Computed values

According to r2SCAN+rVV10, Pm-3m SrTiO3(100) on P-43m Cu3TaS4(100) has a shortest nearest-neighbour distance across the interface of 1.83 Å.
At the r2SCAN+rVV10 level, Pnma Ru4Si3(001) on P-3m1 MgBr2(0001) shows a shortest nearest-neighbour distance across the interface of 3.21 Å and an interfacial dipole shift of 0.742 eV.